First-principles data

reaction Ru(dmbd)(CO)3* + O* → Ru(CO)3* + CH3C(CH2)C(CH3)CH2O* on Ru(10-15) precovered with 5.9 O per nm², 1.69 nm² cell, dmbd: 2,3-dimethylbutadiene
functional: optB88-vdW//rev-vdW-DF2
remark: the same calculation in rev-vdW-DF2 missed its lab check on clean surfaces' barriers; the layer rearranges into a higher form than its reference, and a lower one may exist; the search may have missed a lower arrangement of the layer; only an estimate, as no saddle converged
activation barrier from the separately adsorbed reactants: 1.90 eV

step AlCl* + H* ⟶ HCl* + Al* on the mixed Al/Ru-terminated RuAl(110) slab
functional: RPBE//rev-vdW-DF2
remark: the path's real top is probably higher; only an estimate, as no saddle converged; the top lies below the separated reactants or products
activation barrier from the separately adsorbed reactants: 2.18 eV

the reaction Ta(NH2)I3* + H* → Ta(NH2)I2* + HI* on N-terminated ε-TaN(10-11)
functional: RPBE//rev-vdW-DF2
remark: the path's real top is probably higher; only an estimate, as no saddle converged
activation barrier from the separately adsorbed reactants: 1.94 eV

reaction TiCpCl3* + SiI3* → TiCpCl2* + SiClI3* on Si-terminated C49-TiSi2(021) (axes a < c < b)
functional: optB88-vdW//rev-vdW-DF2
remark: the same calculation in rev-vdW-DF2 missed its lab check; an adsorbed state has a lower form, perhaps behind a barrier; the surface itself rearranges; an adsorbate has partly split; only an estimate, as no saddle converged; further bonds break past the saddle
activation barrier from the separately adsorbed reactants: 0.53 eV